{"formula": "cubic C", "sg": "Fd-3m", "case": "(Be(C) + Si(C)) complex, charge -1, spin 1/2, about C3v symmetry, nucleus: C with 4 C at 1.53 to 1.56 Å, 3.77 Å from the atom with the most spin, mean of 3 alike", "xc": "PBEsol on HSE06 geometries", "¹³C isotropic hyperfine parameter a_iso [MHz]": 19.5, "dipolar part of the ¹³C hyperfine interaction, (A∥ − A_iso)/2 [MHz]": 2.87, "net unpaired spin inside the atomic Voronoi polyhedron [electrons]": 0.027}
{"formula": "4H-SiC", "sg": "P6_3mc", "case": "(Al(Si) + B(Si)) complex, 4H polytype, charge -1, spin 1/2, on the hexagonal site of Si and the quasi-cubic site of Si, about Cs symmetry, nucleus: C with 1 B at 1.60 Å, 2 Si at 1.86 to 1.87 Å and 1 Al at 2.02 Å, 3.19 Å from the atom with the most spin", "xc": "DD-PBE0 on HSE06 geometries", "¹³C isotropic hyperfine parameter a_iso [MHz]": 13.6, "dipolar part of the ¹³C hyperfine interaction, (A∥ − A_iso)/2 [MHz]": 6.23, "net unpaired spin inside the atomic Voronoi polyhedron [electrons]": 0.060}
{"formula": "wurtzite AlN", "sg": "P6_3mc", "case": "(C(N) + Ga(Al)) complex, charge 0, spin 1/2, about C1 symmetry, nucleus: C with 1 Ga at 1.93 Å and 3 Al at 1.94 to 2.04 Å, part of the defect and with the most spin", "xc": "r2SCAN on HSE06 geometries", "remark": "in a test radical the isotropic part was over 25% off the all-electron value", "¹³C isotropic hyperfine parameter a_iso [MHz]": 69.2, "dipolar part of the ¹³C hyperfine interaction, (A∥ − A_iso)/2 [MHz]": 55.9}
{"formula": "monoclinic ZrO2", "case": "(C(O) + Sc(Zr)) complex, charge +1, spin 1, on the O site with 3 Zr at a mean 2.09 Å, about C1 symmetry, nucleus: C with 1 O at 1.31 Å, 1 Sc at 2.37 Å and 3 Zr at 2.37 to 2.83 Å, part of the defect and with the most spin", "xc": "PBEsol on HSE06 geometries", "¹³C isotropic hyperfine parameter a_iso [MHz]": 47.2, "dipolar part of the ¹³C hyperfine interaction, (A∥ − A_iso)/2 [MHz]": -27.0, "net unpaired spin inside the atomic Voronoi polyhedron [electrons]": 1.083}
{"formula": "α-Al2O3", "sg": "R-3c", "case": "(C(Al) + Zn(Al)) complex, charge +3, spin 3/2, about C3 symmetry, nucleus: C with 3 O at 1.29 Å, part of the defect, 2.86 Å from the atom with the most spin", "xc": "PBEsol on HSE06 geometries", "remark": "a state with opposed spins is lower; the ground state is unsure", "¹³C isotropic hyperfine parameter a_iso [MHz]": 0.06, "dipolar part of the ¹³C hyperfine interaction, (A∥ − A_iso)/2 [MHz]": 0.22, "net unpaired spin inside the atomic Voronoi polyhedron [electrons]": 0.002}
{"formula": "bixbyite In2O3", "case": "(C(O) + H(i)) complex, charge 0, spin 1/2, about C1 symmetry, nucleus: C with 1 H at 1.10 Å and 4 In at 2.16 to 2.48 Å, part of the defect and with the most spin", "xc": "DD-PBE0 on HSE06 geometries", "remark": "this charge is never the stable one", "¹³C isotropic hyperfine parameter a_iso [MHz]": 57.5, "dipolar part of the ¹³C hyperfine interaction, (A∥ − A_iso)/2 [MHz]": 59.6, "net unpaired spin inside the atomic Voronoi polyhedron [electrons]": 0.649}